HNMe2 adsorbed on Si0.5Ge0.5(100), with OH on each dimer's Si and H on its Ge, on alternate sides of the row, molecular adsorption, coverage 0.82 nm⁻²
functional: rev-vdW-DF2//r2SCAN+rVV10
remark: not checked against measurements; one random arrangement of the alloy
E_slab+ads − E_slab − E_ads,free: -0.81 eV

HfCp2Me2 adsorbed on Si(100)-(2×1), with one Cl on each dimer atom, molecular adsorption, coverage 0.85 nm⁻²
functional: rev-vdW-DF2//r2SCAN+rVV10
remark: not checked against measurements; at best metastable, as a reacted form is lower in r2SCAN+rVV10
E_slab+ads − E_slab − E_ads,free: -0.46 eV

HCl adsorbed on amorphous SiO2 with 4.1 Si-CH3 per nm², coverage 0.69 per nm², intact
functional: ωB97M-V//r2SCAN+rVV10
remark: not checked against measurements; one small patch, and a learned potential made the glass
E_slab+ads − E_slab − E_ads,free: -0.36 eV

GaMe adsorbed on hydroxylated α-Al2O3(0001), with 15.3 bridging OH per nm², molecular adsorption, coverage 0.73 nm⁻²
functional: r2SCAN+rVV10
remark: not checked against measurements
E_slab+ads − E_slab − E_ads,free: -0.92 eV

HCl on Ni/Si-terminated NiSi(111) in the presence of preadsorbed silicon (2.6 × 10¹⁴ atoms/cm²), simulation cell of 1.16 nm² in the surface plane
functional: rev-vdW-DF2
remark: this method missed its lab check on clean surfaces
chemisorption or physisorption energy (negative if bound): -0.25 eV
change in adsorption energy relative to the clean surface (positive = weaker binding): 0.03 eV

Hf(OEt)4 adsorbed on β-Si3N4(0001) with 6.0 F and 6.0 NH per nm², molecular adsorption, coverage 0.67 nm⁻²
functional: r2SCAN+rVV10
remark: not checked against measurements; counts from the monomer, though the vapour can be largely dimers
E_slab+ads − E_slab − E_ads,free: -1.08 eV

N2 adsorbed on H-terminated Ge(100)-(2×1) with one H per dimer atom, molecular adsorption, coverage 0.78 nm⁻²
functional: HSE06-D3//r2SCAN+rVV10
remark: not checked against measurements
E_slab+ads − E_slab − E_ads,free: -0.15 eV

NH3 adsorbed on Rh(111) precovered with 6.0 Cl per nm², 1.01 nm² cell
functional: optB88-vdW//rev-vdW-DF2
remark: the same calculation in rev-vdW-DF2 missed its lab check on clean surfaces
chemisorption or physisorption energy (negative if bound): -1.41 eV
change in adsorption energy relative to the clean surface (positive = weaker binding): -0.27 eV

AlCl3 adsorption complex on clean Cu(111), molecular adsorption, coverage 1.14 nm⁻²
functional: vdW-DF2
remark: the same calculation in r2SCAN+rVV10 missed its lab check; counts from the monomer, though the vapour can be largely dimers
E_slab+ads − E_slab − E_ads,free: -0.71 eV

InCl3 adsorbed on the Ir(111)(2×2)-O surface with O in fcc hollows at 1/4 ML, molecular adsorption, coverage 0.98 nm⁻²
functional: rev-vdW-DF2
remark: not checked against measurements; partly dissociated, with a bond stretched by over 18%; counts from the monomer, though the vapour can be largely dimers
E_slab+ads − E_slab − E_ads,free: -2.51 eV

HCl adsorbed on Mo(110) precovered with 10.7 O per nm², 1.12 nm² cell
functional: RPBE//rev-vdW-DF2
remark: the same calculation in rev-vdW-DF2 missed its lab check on clean surfaces; an adsorbed state may be short-lived; the layer has a lower arrangement that the search missed
chemisorption or physisorption energy (negative if bound): -0.07 eV

SiH3Cl adsorbed on bare W(110), coverage 0.88 per nm², intact
functional: r2SCAN+rVV10
remark: this method missed its lab check; at best metastable, as a reacted form is lower in r2SCAN+rVV10
E_slab+ads − E_slab − E_ads,free: -3.19 eV

AlCl3 on chlorine-terminated monoclinic HfO2(-111) with terminal and bridging Cl densities of 2.3 and 6.9 per nm², molecular adsorption, coverage 0.76 nm⁻²
functional: RPA+rSE@PBEsol//r2SCAN+rVV10
remark: not checked against measurements; counts from the monomer, though the vapour can be largely dimers
E_slab+ads − E_slab − E_ads,free: -0.99 eV

Si2Cl6 adsorbate on TiN(111) capped with a saturated NH layer in place of the next N layer, molecular adsorption, coverage 1.08 nm⁻²
functional: vdW-DF2
remark: not checked against measurements; an idealized termination
E_slab+ads − E_slab − E_ads,free: -0.51 eV

SiH3(NEt2) adsorbed on Ru(0001), with a quarter layer of O in hcp hollows (2×2), molecular adsorption, coverage 0.99 nm⁻²
functional: r2SCAN+rVV10
remark: not checked against measurements; at best metastable, as a reacted form is lower in r2SCAN+rVV10
E_slab+ads − E_slab − E_ads,free: -1.51 eV

atomic Cl adsorbed on Si-terminated tetragonal MoSi2(112) precovered with 9.7 O per nm², 1.24 nm² cell
functional: RPBE//rev-vdW-DF2
remark: the same calculation in rev-vdW-DF2 missed its lab check on clean surfaces; the surface itself rearranges; the layer rearranges into a lower form than its reference; the layer has a lower arrangement that the search missed; the search may have missed a lower arrangement of the layer; may include a further rebuilding of the surface
chemisorption or physisorption energy (negative if bound): -3.30 eV
change in adsorption energy relative to the clean surface (positive = weaker binding): 0.16 eV

MoO2Cl2 on pristine cubic (bixbyite) In2O3(111), molecular adsorption, coverage 0.56 nm⁻²
functional: ωB97M-V//r2SCAN+rVV10
remark: not checked against measurements; at best metastable, as a reacted form is lower in r2SCAN+rVV10
E_slab+ads − E_slab − E_ads,free: -1.97 eV

H adatom on hydroxylated monoclinic ZrO2(-111) with 4.5 bridging OH per nm², coverage of 0.75 nm⁻²
functional: rev-vdW-DF2//r2SCAN+rVV10
remark: not checked against measurements; a bond of the surface opens
E_slab+ads − E_slab − E_ads,free: -1.03 eV
adsorption energy relative to ½ H2: 1.40 eV

atomic N adsorbed on diamond(100)-(2×1), with one H on each dimer atom, coverage 0.99 per nm²
functional: r2SCAN+rVV10
remark: not checked against measurements; at best metastable, as a reacted form is lower in r2SCAN+rVV10
E_slab+ads − E_slab − E_ads,free: -0.09 eV
adsorption energy relative to ½ N2: 4.70 eV

C2H4 adsorbed on a bare RuAl(110) slab, molecular adsorption, coverage 1.00 nm⁻²
functional: RPBE
remark: the same calculation in r2SCAN+rVV10 missed its lab check
E_slab+ads − E_slab − E_ads,free: -0.69 eV

NH3 on Hf/N-terminated HfN(100)
functional: r2SCAN+rVV10//rev-vdW-DF2
remark: the same calculation in rev-vdW-DF2 missed its lab check; the program warned about an electronic state
chemisorption or physisorption energy (negative if bound): -1.17 eV

SiH3I on Si-terminated C54-TiSi2(111)
functional: optB88-vdW//rev-vdW-DF2
remark: the same calculation in rev-vdW-DF2 missed its lab check; a pose with a barely broken bond is lower; some starts fell apart, so it may be short-lived
chemisorption or physisorption energy (negative if bound): -0.44 eV
formation energy (gas-phase references: SiH4, HI, H2): -1.11 eV

Co(Me-amd)2 adsorbed on Co/Si-terminated CoSi(100) precovered with 6.4 Cl per nm², 1.56 nm² cell, Me-amd: N,N'-dimethylacetamidinate
functional: r2SCAN+rVV10//rev-vdW-DF2
remark: the same calculation in rev-vdW-DF2 missed its lab check on clean surfaces; the energy of spin polarization is rev-vdW-DF2's; the slab's lower magnetic state isn't used; may be bound too weakly, as this method favours another spin
chemisorption or physisorption energy (negative if bound): -2.63 eV